Gd2Co2Al (Immm) by r²SCAN => ρ 7.94 g/cm^3, decomposition energy (negative if stable) 32 meV atom⁻¹, cohesive energy 4.45 eV/atom, density of states at the Fermi energy 0.76 per eV per atom
Tb$_3$Au$_3$Ga$_8$ (011) (Immm) by r²SCAN => surface energy σ 1.03 J m⁻²
Sc$_2$Zr$_3$Ge$_4$ (P2$_1$/c) by GGA-PBEsol => ρ 6.30 g/cm^3, decomposition energy (negative if stable) 21 meV atom⁻¹, density of states at the Fermi energy 0.64 per eV per atom
Fe3NiSi (R3m) by r²SCAN => modulus of elasticity in shear 72 GPa, Young's modulus 192 GPa
ordered AlSb$_{0.5}$As$_{0.5}$ (I$\bar{4}$2d), Mg-for-Al substitution by a hydrogen-like model (on r2SCAN+rVV10's band mass) (remark: a hydrogen-like estimate) => acceptor level position above E$_v$ 0.04 eV, deepest defect energy level (above the VBM or below the CBM, whichever is closer) 0.04 eV
NbPt3 (Pmmn), (102) surface by r2SCAN+rVV10 => surface energy σ 2.61 J m⁻²
ScAsTe (P4/nmm) by HSE => computed E$_{gap}$ 0.00 eV
ordered In$_{0.125}$Al$_{0.875}$N (Cm) by r2SCAN+rVV10 => incompressibility 201 GPa